Calculated properties

compound, system, theory, remark, result
Ge on W's site in amorphous Ru46W28N26, mean over sites, PBEsol on r²SCAN geometries, not checked against measurements; a learned potential made the glass; only 1 site gave a value; sites were chosen for an easy hop of the host's atom, binding energy to a neighbouring W vacancy (positive if they attract) -0.63 eV; activation energy of the vacancy hop relative to W's own (barrier difference less binding) -0.07 eV
Sn on W's site in amorphous W64B20N16, mean over sites, r2SCAN, not checked against measurements; a learned potential made the glass; only 2 sites gave a value; sites were chosen for an easy hop of the host's atom, binding energy to a neighbouring W vacancy (positive if they attract) 0.89 eV; barrier to hop into a neighbouring W vacancy 0.17 eV; activation energy of the vacancy hop relative to W's own (barrier difference less binding) -1.61 eV
Ti on W's site in amorphous Ni55W45, mean over sites, r2SCAN, not checked against measurements; a learned potential made the glass; only 1 site gave a value; sites were chosen for an easy hop of the host's atom, binding energy to a neighbouring W vacancy (positive if they attract) 0.07 eV; barrier to hop into a neighbouring W vacancy 0.31 eV
P substituting for W in amorphous W2N, mean over sites, RPBE on r²SCAN geometries, not checked against measurements; a learned potential made the glass; some hops differ from the host atom's; sites were chosen for an easy hop of the host's atom, binding energy to a neighbouring W vacancy (positive if they attract) 0.21 eV